Compound & Symmetry & Method & Result \\
\hline
Y₂CSb & R3̄m & DFT (r2SCAN) & nearest-neighbour Y–C distance 2.51 Å; nearest-neighbour Y–Sb distance 3.22 Å \\
Ti2CrPd & P4/mmm & DFT (r2SCAN) & E_form -0.31 eV atom⁻¹ \\